Simulation summary

Task: estimate the r²SCAN result for the (010) surface of YCrB4 in Pbam (ending in 2 B over Y).
Answer: γ_surf 3.00 J/m²

Q: What does r²SCAN give for the (201) surface of V4C3 in Cmmm (ending in V4C3 over V4C3)?
A: The γ_surf is 1.82 J/m².